| compound | system | functional | avg. d(Pd–NH3) [angstrom] | average palladium–water bond length [angstrom] | hydrogen-bond number NHB (donor: solute, acceptor: outer waters) | count of accepted hydrogen bonds from outer-sphere water |
|---|---|---|---|---|---|---|
| dication [Pd(NH₃)₂(H₂O)₂]²⁺ in water | square planar, S = 0 | B3LYP-D4/C-PCM with 12 explicit outer waters | 2.027 | 2.075 | 7 | 2 |